formula  space group  method  remark  highest zone-center phonon frequency [cm-1]
In4PSb3  Pmm2  MACE-MPA-0 (machine-learned potential)  without LO-TO splitting  284
NaYAsBr  R3m  PET-OMAD-S (machine-learned potential)  without LO-TO splitting  208
ZrNi2Sb  P6_3/mmc  SevenNet-0 (machine-learned potential)  without LO-TO splitting  173
NaGa4  I4/mmm  MACE-MPA-0 (machine-learned potential)  without LO-TO splitting  218